First-principles data

formula	space group	case	theory	remark	result
Li<sub>2</sub>TlAsBr<sub>6</sub>	R-3	-	HSE06	-	calculated lowest direct band-gap energy E<sub>dir</sub> 3.276 eV
Li<sub>2</sub>YLuSeS<sub>3</sub>	Pm	-	PBEsol	-	V/N 20 A^3/atom
spinel Ni<sub>2</sub>GeO<sub>4</sub>	-	biaxial ε<sub>∥</sub> = +1%, (001) plane	rigid-ion Morse (force field)	-	frequency of the lowest Γ-point optical mode (negative values denote imaginary frequencies) 147.4 cm⁻¹
Al2PSb	Pmc21	-	r2SCAN	doubtful	ε(0) 11
La<sub>3</sub>YO<sub>6</sub>	Cm	-	PBEsol	-	calculated E<sub>g</sub> 3.8 eV
La<sub>4</sub>Se<sub>3</sub>SF<sub>4</sub>	Fmm2	-	PBEsol	-	V/N 20 A^3/atom
Mo3TiC2Ge2	P3m1	-	HSE03	-	calculated E<sub>g</sub> 0.0 eV
Si<sub>2</sub>Ge<sub>3</sub>C	Imm2	biaxial ε<sub>∥</sub> = +1%, (001) plane	r2SCAN	-	frequency of the lowest Γ-point optical mode (negative values denote imaginary frequencies) 108.4 cm⁻¹
TiAg<sub>2</sub>In	F-43m	-	r2SCAN	-	density ρ 8.700 g/cm³; mean NN distance 2.863 Å; a-axis lattice constant 6.611 Å; avg. NN distance at the Ti site (8 neighbors) 2.863 Å
ordered In<sub>0.6</sub>Al<sub>0.4</sub>P<sub>0.4</sub>Sb<sub>0.6</sub>	R3m	+1.5% [1-100] uniaxial strain	HSE06	-	strain energy 1.551 meV per atom; uniaxial stress (tension positive) 1.115 GPa
Hf<sub>2</sub>Zr<sub>3</sub>Ga	P4/mmm	-	PBEsol	-	C<sub>33</sub> 138.1 GPa; C<sub>44</sub> 65.84 GPa; directionally averaged bare plasma frequency 4.446 eV; in-plane Drude plasma frequency 4.823 eV; unscreened plasma frequency along c 3.573 eV; ⟨ρλ⟩ (orientational average) 10.38 10⁻¹⁶ Ω m²
AuInSb<sub>2</sub>	P4/mmm	-	MS2	doubtful	Fermi velocity averaged over the Fermi surface 7.965 10⁵ m/s
NbMo3Se7Te	P3m1	at 4.5 GPa	HSE06+D3(BJ)	-	DOS within ~0.4 eV of E<sub>F</sub> 0.190 states/eV per atom
MgCdSSe	P3m1	at 1 GPa	LDA	-	calculated lowest direct band-gap energy E<sub>dir</sub> 1.225 eV
cubic Zr<sub>2</sub>C	Fd-3m	-	PBEsol	-	V/N 17 A^3/atom
MgBe<sub>5</sub>S<sub>2</sub>Te<sub>4</sub>	P3m1	+3% [0001] uniaxial strain	CHGNet 0.3.0+D3(BJ) (machine-learned potential)	-	strain energy 5.381 meV per atom; uniaxial stress (tension positive) 2.849 GPa